First-principles data

K2UO4 (space group I4/mmm) (+2% biaxial strain in the (100) plane) was studied in DSH, where its calculated bandgap energy equals 6.22 eV. silver orthovanadate (space group I-42m, No. 121) was studied in PBEsol, where its calculated bandgap energy equals 0.33 eV. NaBi2TaO6 (space group R3, No. 146) (R3 order with 50% unlike pairs) was studied in LDA, where its calculated bandgap energy equals 2.68 eV. LiYbAg2Sb2 (space group P-3m1, No. 164) (+3% biaxial strain in the (0001) plane, other dimensions held) was studied in PBEsol, where its calculated bandgap energy equals 0.00 eV. SnSi5C6 (space group R3, No. 146) was studied in PBEsol, where its calculated bandgap energy equals 2.22 eV. Within LDA, NbSI2 (space group C2, No. 5) is found to have a calculated bandgap energy of 0.33 eV. Zr2MoGe2 (space group P4/mbm, No. 127) was studied in vdW-DF3-opt1, where its calculated bandgap energy equals 0.00 eV. Within B3PW91, C2H12Al2N2 (space group P21/c, No. 14) is found to have a calculated bandgap energy of 6.21 eV.